Simulation summary

formula; symmetry; system; theory; G₀W₀ mean hole effective mass m_h* [m0]
monoclinic As₂S₃; P2₁/c; start: r²SCAN, carriers: holes; G0W0 from r2SCAN, with spin-orbit coupling where it matters, averaged at 300 K, over all directions; 0.85